Calculated properties

post-reaction complex of the ligand exchange WO2Cl2 + In(CH3)3 → WO2(CH3)Cl + In(CH3)2Cl in the gas phase, spin singlet / ωB97X-D3(BJ) / r(W–Cl) of the scissile bond 2.57 Å / MBO of the W–Cl bond that breaks in the reaction 0.50 / r(In–C) of the scissile bond 5.03 Å / MBO of the In–C bond that breaks in the reaction 0.00 / r_W–C (bond formed during the reaction) 2.11 Å / Mayer bond order of the new W–C bond made by the reaction 1.05